Calculated properties

| compound | space group | case | theory | remark | r.m.s. atomic displacement √⟨u²⟩ relative to the lattice sites [Å] | largest eigenvalue of the strain tensor relative to the volume-matched perfect crystal, in any cell, accurate to within 2 points [%] |
|---|---|---|---|---|---|---|
| cubic Rh | Fm-3m | randomly distributed substitutional Ru on Rh sites, 5.8 defects per 100 lattice sites | PBEsol | - | 0.01 | 0.1 |
| tetragonal Al₃Ti | I4/mmm | atomic site-swapping disorder, D0₂₂ structure, antisite disorder with LRO S = 0.50 (1 ordered, 0 random), initial magnetic moments parallel | PBEsol | a cell changed shape, which a film might not allow; relaxed without spin | 0.08 | 5.5 |
| orthorhombic TiSi₂ | Fddd | randomly distributed substitutional Nb on Ti sites, concentration 36% on the titanium sublattice, 11.9 per 100 sites overall | PBEsol | - | 0.03 | 0.2 |
| Co2Si | Pnma | randomly placed Co vacancies, 3.1 per 100 lattice sites, or 5% of the Co sites, begun with parallel moments | PBEsol | - | 0.07 | 0.7 |
| cubic NiAl | Pm-3m | randomly distributed substitutional S on Al sites, concentration 12% on the aluminum sublattice, 6.1 per 100 sites overall | PBEsol | many defects may have changed form on relaxing; not fully relaxed | 0.18 | 0.4 |
| hexagonal WC | P-6m2 | randomly distributed substitutional Ti on W sites, concentration 24% on the tungsten sublattice, 11.8 per 100 sites overall | PBEsol | - | 0.03 | 0.8 |
| Ni3Al | Pm-3m | randomly placed Al atoms on Ni sites, 5.8 per 100 lattice sites, or 8% of the Ni sites, begun with parallel moments | PBEsol | - | 0.10 | 1.1 |
| hexagonal Sc₂Al | P6₃/mmc | randomly distributed Sc vacancies, concentration 9% on the scandium sublattice, 5.9 per 100 sites overall | PBEsol | many defects may have changed form on relaxing | 0.34 | 0.5 |
| cubic RuAl | Pm-3m | randomly distributed substitutional Nb on Al sites, concentration 24% on the aluminum sublattice, 11.8 per 100 sites overall | PBEsol | - | 0.05 | 0.1 |
| cubic OsSi | Pm-3m | randomly distributed substitutional Os on Si sites, 12% of Si sites or 6.1 defects per 100 total sites, initial magnetic moments parallel | PBEsol | relaxed without spin | 0.20 | 2.9 |
| cubic IrAl | Pm-3m | randomly distributed substitutional Ti on Al sites, concentration 24% on the aluminum sublattice, 11.8 per 100 sites overall | PBEsol | a cell changed shape, which a film might not allow | 0.05 | 6.6 |
| CoSi2 | Fm-3m | randomly placed S atoms on Si sites, 2.9 per 100 lattice sites, or 4% of the Si sites | PBEsol | - | 0.06 | 0.4 |